CuAl5Se8 [P-42m]
functional: r2SCAN
mean Bader basin volume (Cu): 15.4 Å³
mean Bader basin volume (Al): 6.5 Å³
mean Bader basin volume (Se): 35.7 Å³

Pb2CeS4 [Pbam]
functional: r2SCAN+rVV10
nearest neighbours (Ce–S): 2.70 Å
nearest neighbours (Pb–S): 2.86 Å

Hf4Ni2Ga5 [P2/m]
functional: r2SCAN
field gradient Vzz (Ni): 5.47 ×10²¹ V/m²
field gradient's asymmetry (Ni): 0.67
quadrupole coupling size (Ni): 21.4 MHz
highest NQR line (Ni): 11.5 MHz

BaAu6Al4 [P1]
functional: r2SCAN
mean Bader basin volume (Ba): 25.2 Å³
mean Bader basin volume (Au): 27.7 Å³
mean Bader basin volume (Al): 8.4 Å³